Calculated properties

- α-cristobalite SiO2(101) surface with 4.9 single silanol groups per nm², band of the Hf-Cl stretch of Cl bonded to Hf (one mode per cell) at the reacting site after the step O-HfCl3* + H2O → O-HfCl2(OH)* + HCl (earlier: HfCl4 binds at O-H and loses Cl as HCl), 1.6 nm² cell: DFT-PBEsol (remark: not checked against measurements; the product may have lower forms; less sure, as it couples to atoms that were held; rough, from few k-points) infrared intensity per cell, sum of the two in-plane polarizations 17 km/mol